Computed values

* K$_{2}$AcBiTe$_{4}$ [P2/m, no. 10]: HSE06 mean bond length between the Te site and its 6 nearest neighbours 3.419 Å
* La$_{6}$Bi$_{3}$PTe$_{2}$ [C2/m, no. 12]: r2SCAN mean bond length between the Te site and its 6 nearest neighbours 3.285 Å